[r²SCAN+rVV10] Mn2GeTaSe6 in P3m1: volume per atom = 21.2 A^3/atom